Calculated properties

Crystal; Space group; System; Theory; Cutoff frequency for 50% of the phonon heat transport in 100 nm grains [cm^-1]; Cutoff frequency for 90% of the phonon heat transport in 100 nm grains [cm^-1]
SrY₂O₄; Cmcm, No. 63; absolute temperature 300 K; r²SCAN; 108; 227
NaBa₃TaS₆; R-3c, No. 167; absolute temperature 300 K; r2SCAN+rVV10; 44; 109
6H-ZnSe; -; absolute temperature 300 K; r²SCAN; 67; 131
AsO₂; Pnma, No. 62; absolute temperature 300 K; r2SCAN+rVV10; 69; 297
ZnBeSi₂N₄; I-4, No. 82; absolute temperature 300 K; r²SCAN; 157; 438
distorted antiperovskite Ca₃AsN; -; absolute temperature 600 K; r²SCAN; 165; 399
Na₃CoO₃; P-1, No. 2; absolute temperature 300 K; r2SCAN+U; 74; 223
Cu₂MnGeS₄; I-42m, No. 121; absolute temperature 300 K; r²SCAN; 52; 115